Simulation summary

Task: estimate the HSE06 result for tetragonal Cs2Te4O9 (I-42d).
Answer: enthalpy of formation -1.2 eV/atom

Task: estimate the r2SCAN result for monoclinic strontium erbium tantalum oxide Sr2ErTaO6 (P21/c).
Answer: enthalpy of formation -3.5 eV/atom

Task: estimate the r2SCAN result for orthorhombic intermetallic Ti3CuGa2 (Cmmm).
Answer: enthalpy of formation -0.4 eV/atom

Q: What does r2SCAN+rVV10 give for orthorhombic strontium aluminum antimonide Sr3AlSb3 (Cmce)?
A: The enthalpy of formation is -1.1 eV/atom.

Q: What does r2SCAN give for hexagonal calcium manganese nitride Ca6MnN5 (P63/mcm)?
A: The enthalpy of formation is -1.0 eV/atom.

Q: What does r2SCAN give for LuAlO3 perovskite?
A: The enthalpy of formation is -3.6 eV/atom.

Q: What does r2SCAN+rVV10 give for orthorhombic lanthanum copper germanide La3Cu4Ge4 (Immm)?
A: The enthalpy of formation is -0.7 eV/atom.

Task: estimate the r2SCAN+U result for triclinic lutetium copper scandium oxide Lu24Cu23ScO72 (P-1).
Answer: enthalpy of formation -2.3 eV/atom

Task: estimate the r2SCAN+rVV10 result for LiZnInF6 (P321).
Answer: enthalpy of formation -2.8 eV/atom

Q: What does r2SCAN give for monoclinic cesium tungsten chloride CsWCl6 (C2/c)?
A: The enthalpy of formation is -1.4 eV/atom.

Q: What does rev-vdW-DF2 give for Sb2TeS2 (R3m)?
A: The enthalpy of formation is -0.2 eV/atom.

Q: What does r2SCAN give for γ-brass Pt2Zn11 (NSP calculation)?
A: The enthalpy of formation is -0.3 eV/atom.

Task: estimate the r2SCANh result for Rb3V5O14 (P31m).
Answer: enthalpy of formation -2.6 eV/atom

Q: What does r2SCAN+rVV10 give for cubic strontium mercury oxide Sr3HgO (Pm-3m)?
A: The enthalpy of formation is -1.4 eV/atom.

Task: estimate the r2SCAN+rVV10 result for rhombohedral bismuth aluminum bromide Bi5Al3Br12 (R-3c).
Answer: enthalpy of formation -0.9 eV/atom

Task: estimate the r2SCAN result for Ca2ZnWO6 (P21/c).
Answer: enthalpy of formation -2.7 eV/atom

Q: What does r2SCAN+rVV10 give for Mn2SiS4 olivine?
A: The enthalpy of formation is -1.0 eV/atom.

Task: estimate the r2SCAN+D4 result for NbTe5 (P21/m).
Answer: enthalpy of formation -0.3 eV/atom

Task: estimate the r2SCAN result for orthorhombic calcium nickel aluminum oxide Ca2NiAlO5 (Ima2).
Answer: enthalpy of formation -2.7 eV/atom

Q: What does r2SCAN+rVV10 give for hexagonal intermetallic CuZn7 (P-6m2)?
A: The enthalpy of formation is 0.0 eV/atom.

Q: What does HSE06 give for tetragonal CdZnSi2P4 (I-4)?
A: The enthalpy of formation is -0.3 eV/atom.

Q: What does r2SCAN give for tetragonal Ag2MnGeTe4 (I-42m)?
A: The enthalpy of formation is -0.2 eV/atom.

Q: What does r2SCAN give for cubic intermetallic ZrCu4Ag (F-43m)?
A: The enthalpy of formation is -0.2 eV/atom.

Task: estimate the HSE06 result for triclinic NaCa2GeO4F (P1).
Answer: enthalpy of formation -2.7 eV/atom

Task: estimate the r2SCAN+rVV10 result for rhombohedral Ge3Te4 (R-3m).
Answer: enthalpy of formation 0.0 eV/atom

Task: estimate the r2SCAN+rVV10 result for Zn8TeSe7 (F-43m).
Answer: enthalpy of formation -0.8 eV/atom

Task: estimate the r2SCAN+rVV10 result for monoclinic iron niobium oxide FeNbO4 (C2/m).
Answer: enthalpy of formation -2.4 eV/atom

Task: estimate the r2SCAN result for orthorhombic strontium gold tin sulfide SrAu2SnS4 (I222).
Answer: enthalpy of formation -0.8 eV/atom

Q: What does r2SCAN give for orthorhombic thorium nickel silicide Th3NiSi2 (Pnma)?
A: The enthalpy of formation is -0.7 eV/atom.

Task: estimate the HSE06 result for tetragonal copper zinc aluminum selenide CuZn2AlSe4 (I-42m).
Answer: enthalpy of formation -0.8 eV/atom

Task: estimate the r2SCAN result for cubic intermetallic Na15Pb4 (I-43d).
Answer: enthalpy of formation -0.2 eV/atom

Task: estimate the r2SCAN+rVV10 result for rhombohedral cadmium tin bismuth antimonide CdSnBiSb (R3m).
Answer: enthalpy of formation 0.1 eV/atom